Calculated properties

At the DD-r²SCAN level, the point defect Sc_{Y} in C-type yttrium(III) oxide (6-fold O-coordinated Y site, mean distance 2.28 Å, total magnetic moment 1 μB for q = +1 and 0 μB for q = 0) (remark: the host also self-traps holes; such values missed their lab check) shows a Franck-Condon photoionization energy for hole release from charge +1 of 2.45 eV.

According to DFT-r2SCAN, F interstitial in amorphous In-Ga-Zn-O (In:Ga:Zn = 2:1:1) (at a site where it sits at charge -1 as a fluoride ion, F bonded to In at 2.14 Å, Zn at 2.26 Å and Ga at 2.30 Å, E_F at the CBM, referenced to ½F2) (remark: a learned potential made the glass; not checked against measurements; one site in one model; includes a lasting rearrangement of the glass) has a formation energy of the defect in the -1 charge state of -3.19 eV.

At the DFT-r2SCAN level, a Ga atom (bonded to 4 O; 3.74 Å from the defect) at interstitial H (charge -1; as H on metal; nearest metals Ga at 1.5 Å, Zn at 2.3 Å, Ga at 3.1 Å, Ga at 3.2 Å and Ga at 3.2 Å) in amorphous In-Ga-Zn oxide (In:Ga:Zn = 1:2:1) (remark: such values missed their lab check; a learned potential made the glass; usually not the lowest form at this charge) shows a ⁷¹Ga NMR quadrupolar coupling parameter C_Q of -21.6 MHz and an asymmetry η_Q of the quadrupole coupling tensor of 0.78.

At the DFT-r2SCAN level, Au on Ge's site in rutile GeO2 (P42/mnm) (in its lowest form at each charge) (remark: not checked against measurements) shows a V_rel (q = -1, E_F = VBM) of 12.3 Å^3 and a charge-state -1 relaxation volume, Fermi level pinned to the conduction band edge of 4.1 Å^3.

At the rev-vdW-DF2//r²SCAN+rVV10 level, the reaction Bi(CH3)3(g) → Bi(CH3)2* + CH3* (dissociative adsorption; Bi(CH3)2 goes to the P atom and CH3 to the In atom) at two bonded surface atoms (bare In and bare P) on clean (110) surface of InP (computational cell spanning 1.47 nm^2) (remark: r2SCAN+rVV10 missed its lab check on barriers) shows an E(TS) − E(adsorbed reactants) of 1.25 eV, an E_TS relative to the separated reactants of 0.47 eV and an activation energy of the backward reaction of 1.77 eV.

According to HSE06 on r²SCAN geometries, Mn on Ga's site at the threading edge (a-type) dislocation in GaN (P63mc) (Burgers vector 1/3⟨11-20⟩, line along [0001], glide plane (1-100), core structure: 8 ring, one defect per 10.4 Å of line) (remark: not checked against measurements) has a thermodynamically stable defect charge state at the core, midgap Fermi level of -1 e, a thermodynamically stable defect charge state in bulk, midgap Fermi level of 0.00 e, a Fermi level above the bulk VBM at which the defect at the core changes between charge states +1 and -1 of 1.47 eV, a Fermi level above the bulk VBM at which the defect in the bulk changes between charge states +2 and +1 of 0.45 eV, a Fermi level above the bulk VBM at which the defect in the bulk changes between charge states +1 and 0 of 0.85 eV and a Fermi level above the bulk VBM at which the defect in the bulk changes between charge states 0 and -1 of 1.62 eV.

According to DFT-r2SCAN, cleavage on the (100) plane of CoSi (P213) (B20 structure, cut between atomic planes 1.28 Å apart, with Co and Si outermost on both sides) (remark: r2SCAN probably overstates the clean faces' magnetism) has a tensile stress across the cleavage plane when rigidly opened by 0.15 Å of 21.0 GPa, a tensile stress across the cleavage plane when rigidly opened by 0.3 Å of 31.5 GPa, a tensile stress across the cleavage plane when rigidly opened by 0.45 Å of 34.9 GPa, a tensile stress across the cleavage plane when rigidly opened by 0.49 Å of 35.1 GPa, a tensile stress across the cleavage plane when rigidly opened by 0.6 Å of 34.2 GPa and a tensile stress across the cleavage plane when rigidly opened by 0.8 Å of 30.0 GPa.

According to DFT-r2SCAN, polar orthorhombic Hf0.5Zr0.5O2 (space group Pca2_1) with 3.12% of the cations replaced by Ca and 6.25% by Ta (σ = 0, Zr15Hf14Ta2CaO64 SQS (one configuration), monodomain, direction 1 = longest axis, direction 3 = +P defined from the fluorite structure) (remark: not checked against measurements) has a piezoelectric coefficient d33 of -1.6 pm/V, a piezoelectric coefficient d31 of -4.2 pm/V, a piezoelectric coefficient d32 of -2.2 pm/V, a piezoelectric coefficient d15 of -3.3 pm/V, a piezoelectric coefficient d24 of 8.2 pm/V and an effective d33,f of a film clamped by its substrate, along c of -3.47 pm/V.

According to DFT-r2SCAN, interstitial H in zinc-blende GaP (F-43m) (net spin 1 μB at charge 0 and 0 μB at charge -1, in a metastable form at charge 0) (remark: one charge is never the lowest (negative U); such energies were too low in their lab check) has a vertical transition energy for radiative electron capture, initial charge state 0 of 0.95 eV, a vertical photoionization energy for electron emission from charge state -1 of 1.80 eV and a Franck-Condon photoionization energy for hole release from charge 0 of 0.90 eV.

According to transition-state theory with Eckart tunneling on PBE0-D3(BJ)//ωB97X-D3(BJ), the protolytic ligand substitution of Ta(CH3)3Cl2(g) with CH3C(O)OH(g) that produces Ta(CH3C(O)O)(CH3)2Cl2(g) and releases CH4(g) (remark: the same calculation in ωB97M-V missed its lab check on rates) has a log10 rate constant (cm3 molecule-1 s-1, 100 °C, high-P limit) of -16.4, a log10 rate constant (cm3 molecule-1 s-1, 200 °C, high-P limit) of -16.3, a log10 rate constant (cm3 molecule-1 s-1, 300 °C, high-P limit) of -16.2 and a log10 rate constant (cm3 molecule-1 s-1, 400 °C, high-P limit) of -16.0.

At the HSE06-D3(BJ)//r²SCAN+rVV10 level, the reaction In(CH3)2* → InCH3* + CH3* (decomposition of an adsorbed fragment; the group's CH3 moves to a surface In atom that is three or more bonds from its site, and its In atom bonds to a surface In atom that is bonded to its site) at two bonded surface atoms (In-CH3 and As-In(CH3)2) on otherwise bare InAs(110) (1.57 nm² simulation cell) (remark: not checked against measurements) shows an E_rxn of 0.41 eV and a ΔE_r to the product at the lowest-energy site found of 0.16 eV.

According to DD-r²SCAN, the (Sn_{Si}–P_{Si}) defect complex in alpha-quartz silicon dioxide (No. 154) (ground-state configuration in each charge state) (remark: the supercell may bias an open shell's anisotropy; not checked against measurements) has a P_min (q = 0), lowest principal value of the elastic dipole tensor P_ij (P > 0 for expansion) of -1.4 eV, an intermediate eigenvalue of the elastic dipole tensor in charge state 0 (positive for lattice expansion) of 3.3 eV and a highest principal component of the elastic dipole tensor, P_max (charge state 0, positive for expansion of the host) of 10.2 eV.